Simulation summary

Within PBEsol on r2SCAN+rVV10 geometries, a polar Pca2_1 Hf0.5Zr0.5O2(111) slab between the (0001) faces of two ruthenium electrodes shorted together (6 cation planes thick, ordered alloy, hcp Ru strained to fit the film, abrupt single-domain model, polarization counted from cubic fluorite, polarized from bottom to top, with one added H atom just under cation plane 6 from the bottom (by its place in the cubic fluorite), one per 45 Å², neutral cell) (remark: not checked against measurements) is found to have a formation energy of the added H (relative to H2 at 0 K, uncorrected) of 0.36 eV. the gas-phase dissociation Hdmap⁺ → dmap + H⁺ (parent molecule: 1-dimethylamino-2-propanol, dmap: 1-dimethylamino-2-propoxyl radical) was studied in ωB97M-V//ωB97X-D3(BJ) (remark: not checked against measurements), where its dissociation energy D_0 equals 10.36 eV. Within r2SCAN + T-matrix and Boltzmann transport, an Al(i) center in MgO in Fm-3m (charge +3, no free-carrier scattering, 1e20 defects/cm³) (remark: this method missed its lab check on dopants that give free carriers; the defect's scattering is probably a little low) is found to have a phonon thermal conductivity at 300 K including only the defect's force-constant perturbation and not its mass of 31.7 W m⁻¹ K⁻¹. Within B2GP-PLYP-D3(BJ)//ωB97X-D3(BJ), the gas-phase dissociative ionization e⁻ + WO2(OMe)2 → WO2(OMe)⁺ + OCH3 + 2 e⁻ (remark: not checked against measurements) is found to have a thermochemical threshold at 0 K of 13.24 eV. Mg-doped wurtzite ZnO with Mg on 4.17% of cation sites (stress-free, one quasi-random Zn46Mg2O48 cell, uniform polarization reversal through the layered hexagonal structure) was studied in r2SCAN meta-GGA (remark: the same calculation in r2SCAN+rVV10 missed its lab check; real films switch at far lower fields), where its Ec,int from the path's maximum slope, forward direction equals 18.5 MV/cm and its backward intrinsic coercive field (maximum-slope estimate from the switching path) equals 18.4 MV/cm. A Ge(In) center in ZB AsIn (charge +1, no free-carrier scattering, 1e20 defects/cm³) was studied in PBEsol (partly with r2SCAN force constants) + T-matrix and Boltzmann transport (remark: the same calculation in r2SCAN missed its lab check on dopants that give free carriers; the host's gap nearly or wholly closes in this functional), where its phonon thermal conductivity at 300 K with the defect's mass mismatch but unchanged force constants equals 19.1 W m⁻¹ K⁻¹. Within r2SCAN+rVV10, the etch step (*Si)2(*SiCl)SiCl + HCl(g) → (*Si)2SiCl2 + *SiHCl (HCl breaking the Si-Si dimer bond; biaxially strained by +2%) on silicon (100) surface in the 2×1 reconstruction with one chlorine atom at each end of every dimer (1.23 nm² cell) (remark: its k-points omit Γ, so the gap may be too wide) is found to have a theoretical thin-slab energy gap before the reaction step, taking surface states into account of 1.46 eV, a theoretical transition-state bandgap of the thin slab with surface states of 1.52 eV and a theoretical energy gap Eg of the thin slab with its surface states after reaction, before product desorption of 1.49 eV. Within scalar-relativistic LDA, a pair of neutral Ir and Tl atoms in vacuum (lowest electronic state found, relative to the separate atoms) (remark: not checked against measurements; lacks spin-orbit coupling, which matters here) is found to have a two-body interaction energy at 1.2 Å separation of 145.1 eV, a two-body interaction energy at 1.3 Å separation of 92.79 eV, a two-body interaction energy at 1.4 Å separation of 58.88 eV, a two-body interaction energy at 1.5 Å separation of 36.81 eV, a two-body interaction energy at 1.6 Å separation of 22.43 eV and a two-body interaction energy at 1.8 Å separation of 7.073 eV. Within detailed balance with unit sticking on rev-vdW-DF2, CH2CHCCH adsorbed on Si-terminated IrSi(011) (axes b < a < c) (remark: this method missed its lab check on binding energies) is found to have a log10(kd/s⁻¹) for desorption at 200 °C of -9.9, a log10(kd/s⁻¹) for desorption at 300 °C of -4.7 and a log10(kd/s⁻¹) for desorption at 400 °C of -1.1. B-La co-doped wurtzite AlN with 8.33% B and 8.33% La on the cation sites (stress-free, one quasi-random Al40B4La4N48 cell) was studied in r2SCAN meta-GGA (remark: the same calculation in r2SCAN+rVV10 missed its lab check), where its thickness-mode electromechanical coupling coefficient kt² equals 7.6 %. Within PBEsol + Boltzmann transport, B2 AgMg in Pm-3m (remark: the same calculation in r2SCAN missed its lab check) is found to have an electron mean free path λ at 295 K, from the ρλ product and the phonon-limited resistivity of 24.7 nm and a current-weighted mean electron scattering length λ_mfp at 295 K of 26.2 nm. Within HSE06 on r2SCAN geometries, an O atom (bonded to 2 Ga and 1 Zn; 3.08 Å from the defect) at interstitial H (charge -1; as H on metal; nearest metals Ga at 1.6 Å, Ga at 2.4 Å, Zn at 2.4 Å, Ga at 2.8 Å and Zn at 2.9 Å) in amorphous In-Ga-Zn oxide (In:Ga:Zn = 1:3:2) (remark: such values missed their lab check; a learned potential made the glass; usually not the lowest form at this charge; includes a lasting rearrangement of the glass; the sign means little, as η is near 1) is found to have a nuclear quadrupole coupling constant C_Q of ¹⁷O of -4.44 MHz. the thermal ALD cycle Ru(dmbd)(CO)3 / purge / O2 / purge for Ru on Ru(0001) (doses: 10 Pa for 2 s then 100 Pa for 10 s, with 5 s purges, dmbd: 2,3-dimethylbutadiene) was studied in a mean-field microkinetic model on optB88-vdW//rev-vdW-DF2 (worse than guessing on published processes) (remark: this model missed its lab check; the model has no sink for the precursor's carbon, so any that stays limits growth; no growth of Ru, with solid RuO2 favoured; that may be false, as this functional puts deposition too far uphill), where its net number of Ru atoms deposited per unit area per cycle at 100 °C equals 0.00 atoms/nm². Co(CO)(NO)* dissociation into Co(NO)* and CO* on the Al/Co-terminated CoAl(110) surface was studied in harmonic transition-state theory on optB88-vdW//rev-vdW-DF2 (remark: the same calculation in rev-vdW-DF2 missed its lab check on barriers), where its base-10 logarithm of the forward reaction rate constant in s⁻¹ at 200 °C equals 11.1, its base-10 logarithm of the forward reaction rate constant in s⁻¹ at 300 °C equals 11.7, its base-10 logarithm of the forward reaction rate constant in s⁻¹ at 400 °C equals 12.1 and its log10 of the reverse rate constant in s⁻¹ at 300 °C, per site at unit coverages equals 9.5. crystalline Si3Ge (P-4m2) with 7.5×10²⁰ cm⁻³ of Al impurities at 2.08% Si-site occupancy (ordered alloy, periodic array of neutral dopants, site beside 2 Si and 2 Ge, at the undoped r2SCAN lattice, site symmetry mm2, no spin-orbit coupling) was studied in TASK on r2SCAN geometries (remark: not checked against measurements; another form is close in energy, and other methods may prefer it), where its relative band velocity at EF (doped/undoped, with the dopant-array band-folding correction) equals 0.98, its spectral weight retained by the unfolded band at EF equals 92 %, its aluminum admixture in the band at the Fermi energy equals 2.8 % and its pre-doping band weight on the replaced atom at EF equals 1.4 %. the gas-phase reaction RhCl → Rh + Cl was studied in PBE0-D3(BJ) (remark: not checked against measurements; spin-orbit coupling is treated only roughly; a ground state's spin is unsure), where its BDE at 298 K equals 374.1 kJ mol⁻¹ and its reaction entropy at 298 K and 1 bar equals 96 J/(mol K).